First-principles data

HfTiMnRu (space group P4mm) by r²SCAN → electronic density of states near the Fermi level (within about 0.2 eV) 0.548 states/eV per atom, Fermi-surface average of v_F 4.413 10⁵ m/s, spin polarization P close to the Fermi level -59.44 %, highest spin magnetic moment among all atomic sites 1.561 μB
NiGe (space group P4/nmm) by HSE06 → electronic density of states near the Fermi level (within about 0.2 eV) 0.233 states/eV per atom, Fermi-surface average of v_F 8.026 10⁵ m/s
TiRuRhMg (space group F-43m), at the lattice parameters of TiRuRhIn by GGA-PBEsol → electronic density of states near the Fermi level (within about 0.2 eV) 0.664 states/eV per atom, Fermi-surface average of v_F 4.571 10⁵ m/s, orientationally averaged unscreened plasma frequency 5.242 eV, product of resistivity and electron mean free path, averaged over directions 9.077 10⁻¹⁶ Ω m²
Ta2CSe2 (space group R-3m) by r²SCAN → electronic density of states near the Fermi level (within about 0.2 eV) 0.181 states/eV per atom
Sc2HfSe4 (space group Cmmm) by GGA-PBEsol → electronic density of states near the Fermi level (within about 0.2 eV) 0.458 states/eV per atom, G_H 45.73 GPa, VRH Young's modulus 112.3 GPa, Poisson's ratio (Hill) 0.228, longitudinal sound velocity v_l (polycrystalline) 4.494 km/s, transverse sound velocity v_t of the polycrystalline aggregate 2.666 km/s
YZrGe (space group P4/nmm) by MS0 → electronic density of states near the Fermi level (within about 0.2 eV) 0.752 states/eV per atom
Hf2SnN (space group R-3m) by r²SCAN → electronic density of states near the Fermi level (within about 0.2 eV) 0.494 states/eV per atom, Fermi-surface average of v_F 5.956 10⁵ m/s
TaZrC2 (space group Pmmn) by rSCAN → electronic density of states near the Fermi level (within about 0.2 eV) 0.262 states/eV per atom
AgSn2Te3 (space group Immm), +2% uniaxial strain along [010] by LDA → electronic density of states near the Fermi level (within about 0.2 eV) 0.370 states/eV per atom, E(ε) − E(0) 3.888 meV per atom, uniaxial stress σ (positive in tension) 2.131 GPa
W3Ge5As (space group C2), at the lattice parameters of Ta3Ge5As by r²SCAN → electronic density of states near the Fermi level (within about 0.2 eV) 0.389 states/eV per atom
RhPt (space group P4/nmm) by HSE06 → electronic density of states near the Fermi level (within about 0.2 eV) 0.867 states/eV per atom, Fermi-surface average of v_F 6.232 10⁵ m/s
HfNi5 (space group Cmmm), (100) in-plane biaxial strain of -3% by r²SCAN+SOC (remark: doubtful: the average over energy may be far from the value at the Fermi level itself, and can even change the other way) → electronic density of states near the Fermi level (within about 0.2 eV) 0.942 states/eV per atom